Calculated properties

Calculations on a neutral C interstitial in Y3N2 (R-3m) (35-atom cell) with r2SCAN+SOC yield a DOS within ~0.4 eV of E_F of 0.490 states/eV per atom.
Calculations on a neutral Pd vacancy (V_{Pd}) in Zr₄PdAg (#123) (24-atom supercell) with r2SCAN+SOC yield a DOS within ~0.4 eV of E_F of 0.664 states/eV per atom.
Calculations on a neutral Ag vacancy (V_{Ag}) (next to 10 Ag and 2 Cr) in CrAg₇ (#225) (32-atom supercell) with HSE06 yield a DOS within ~0.4 eV of E_F of 0.250 states/eV per atom, a degree of spin polarisation around E_F of -6.68 %, a total spin moment m_s of the cell of 18.89 μB and a largest atomic spin magnetic moment of 4.313 μB.
With r2SCAN+SOC, we obtain for a Ti-for-Cr substitution (Ti_{Cr}) in Nb₃Cr (#225) (substituted fraction x = 1/8) a DOS within ~0.4 eV of E_F of 1.262 states/eV per atom.
With r2SCAN+SOC, we obtain for a Nb-for-Zr substitution (Nb_{Zr}) in Zr₂Rh₂Ag (#127) (substituted fraction x = 1/12) a DOS within ~0.4 eV of E_F of 0.645 states/eV per atom.
With PBEsol, we obtain for Ni substituting for Co in TiCoPdGa (F-43m) (1 in 8) (remark: doubtful) a DOS within ~0.4 eV of E_F of 0.808 states/eV per atom, a degree of spin polarisation around E_F of -6.93 %, a total spin moment m_s of the cell of 4.046 μB and a largest atomic spin magnetic moment of 0.748 μB.
Calculations on TiTa₂W₅ (#139) with r2SCAN yield a DOS within ~0.4 eV of E_F of 0.829 states/eV per atom.
With LDA, we obtain for a C-for-N substitution (C_{N}) (site 2 of 2) in Zr₄InN₃ (#194) (substituted fraction x = 1/18) a DOS within ~0.4 eV of E_F of 0.279 states/eV per atom.
Calculations on a Hf-for-Ta substitution (Hf_{Ta}) in TaNbSi₃C₅ (#156) (substituted fraction x = 1/4) with HISS yield a DOS within ~0.4 eV of E_F of 0.176 states/eV per atom.
With PBEsol, we obtain for a neutral Al vacancy (V_{Al}) in La₅GaAl₂ (#140) (32-atom supercell) a DOS within ~0.4 eV of E_F of 1.130 states/eV per atom.
With r2SCAN, we obtain for a neutral Ni vacancy (V_{Ni}) (site 3 of 3) in PtNi₅Al₆ (#65) (36-atom supercell) a DOS within ~0.4 eV of E_F of 0.401 states/eV per atom.
Calculations on Cu₃BiS₄ (#31) with HSE06 yield a DOS within ~0.4 eV of E_F of 0.484 states/eV per atom.
Calculations on a neutral C interstitial in TiNbZn2 (P4/mmm) (32-atom cell) with HSE06 yield a DOS within ~0.4 eV of E_F of 0.457 states/eV per atom.
Calculations on a Si-for-Bi substitution (Si_{Bi}) (site 2 of 2) in Pd₃Bi (#51) (substituted fraction x = 1/8) with r2SCAN yield a DOS within ~0.4 eV of E_F of 0.526 states/eV per atom.
With OFR2, we obtain for HfNi₂Si₂ (#139) a DOS within ~0.4 eV of E_F of 0.555 states/eV per atom.
With HSE06, we obtain for a Zr-for-Y substitution (Zr_{Y}) in YSc₇ (#225) (substituted fraction x = 1/4) a DOS within ~0.4 eV of E_F of 1.365 states/eV per atom.